interstitial O near the interface of SiO2 on the polar faces of GaN, 6.2 Å into the amorphous SiO2 from interface 1, the Ga face, (0001), of GaN against SiO2, bonded to 1 O + 1 Si at charge +1, bonded to 1 Ga + 1 Si at charge -2 / TASK (remark: one site in one model; shallow levels aren't counted; its depth differs with its charge) / stable charge with the Fermi level at the VBM of GaN 0.00 e / stable charge with the Fermi level at the CBM of GaN -2 e
O on N's site with added H near the interface of Si3N4 on the polar faces of GaN, 6.0 Å into the GaN from interface 2, the N face, (000-1), of GaN against Si3N4 / r²SCAN (remark: one site in one model; shallow levels aren't counted) / stable charge with the Fermi level at the VBM of GaN 2 e / stable charge with the Fermi level at the CBM of GaN 0.00 e
V_Ga near the interface of pseudomorphic Al0.5Ga0.5N on GaN(0001), 3.6 Å into the GaN from interface 1, the Ga face, (0001), of GaN against Al0.5Ga0.5N, at a site bonded to 4 N / HISS (remark: one site in one model; shallow levels aren't counted; the defect moves or rebonds away from this site; includes a wider rearrangement of the stack; a broken-symmetry spin state) / stable charge with the Fermi level at the VBM of GaN 4 e / stable charge with the Fermi level at the CBM of GaN -3 e
Si on Ga's site with added H near the interface of pseudomorphic Al0.25Ga0.75N on GaN(0001), 3.6 Å into the GaN from interface 1, the Ga face, (0001), of GaN against Al0.25Ga0.75N / TASK (remark: one site in one model; shallow levels aren't counted; the passivant doesn't stay bonded at the defect) / stable charge with the Fermi level at the VBM of GaN 2 e / stable charge with the Fermi level at the CBM of GaN 0.00 e